Calculated properties

- Pd3Cu2O8 (space group Cmmm): r²SCAN+U volume 10.9 Å³/atom